DFT results

Within r²SCAN, In2B3Se3 (space group P-1, #2) (temperature: 300) is found to have a mean κ_lat at 300 K with no phonon–isotope scattering (r2SCAN phonon BTE) of 0.77 W/(m·K), a four-phonon contribution to the total scattering rate of heat-carrying phonons at 300 K (BTE, r2SCAN) of 12.7 % and a thermal-conductivity-weighted median phonon mean free path at 300 K from r2SCAN BTE calculations of 43.6 nm.